Formula; Space group; Theory; Remark; ΔH_mix relative to CaMg2CdSe4 (I4/mmm) and CaMg2CdTe4 (I4/mmm) [meV/atom]
CaMg2CdTeSe3; No. 71; HSE06; doubtful: the cell and its end members may not have kept one structure; 37.40